Simulation summary

When undoped TiO2 (phase not stated) is measured, the band gap is 3.1 eV (approximate). Within HSE06, a W atom occupying a Ti lattice site in ramsdellite titanium(IV) oxide in Pnma (1 in 8) is found to have a calculated widest gap near the Fermi level of 2.620 eV, a calculated gap between filled and empty levels of 0.874 eV and a net spin moment of the cell of 2 μB.

The neutral S vacancy (site 6 of 7) in Mo4S7Te in P3m1 (36-atom cell) was studied in HSE06+D3(BJ), where its calculated widest gap near the Fermi level equals 0.418 eV and its calculated gap between filled and empty levels equals 0.418 eV.